Calculated properties

[PET-MAD-S 1.6 (machine-learned potential)] PdSbF6 (Fm-3m): longitudinal acoustic velocity (polycrystalline average) = 3.818 km s⁻¹, transverse elastic wave velocity in the polycrystal = 1.202 km s⁻¹, elastic Debye temperature θD = 153.6 K
[DFT (PBEsol)] MnGaIn (Amm2): longitudinal acoustic velocity (polycrystalline average) = 4.696 km s⁻¹, transverse elastic wave velocity in the polycrystal = 2.729 km s⁻¹, elastic Debye temperature θD = 345.0 K
[DFT (PBEsol)] La4Pd4ZnSn3 (Pm): longitudinal acoustic velocity (polycrystalline average) = 3.745 km s⁻¹, transverse elastic wave velocity in the polycrystal = 1.730 km s⁻¹, elastic Debye temperature θD = 204.2 K
[PET-MAD-S 1.6 (machine-learned potential)] Ca2NF (Fd-3m): longitudinal acoustic velocity (polycrystalline average) = 6.830 km s⁻¹, transverse elastic wave velocity in the polycrystal = 4.122 km s⁻¹, elastic Debye temperature θD = 545.4 K